According to PBEsol, CdPb3S4 (space group R3m) (at a pressure of 0.5 GPa) has a lowest optical phonon at the zone centre (negative if imaginary) of -25.53 cm⁻¹. At the mBEEF level, MoZnAl2 (space group I-4m2) shows an energy of formation of -0.31 eV/atom. According to WC, half-Heusler ErPtBi ((001) plane strained biaxially by +2%, remaining dimensions unchanged) (remark: doubtful: the run may have ended in a false, metastable or unconverged electronic or spin state) has a net moment of 0.88 μB/atom. At the PBEsol level, KNaLi2Be4P4 (space group C2/m) shows an energy of formation of -0.49 eV/atom.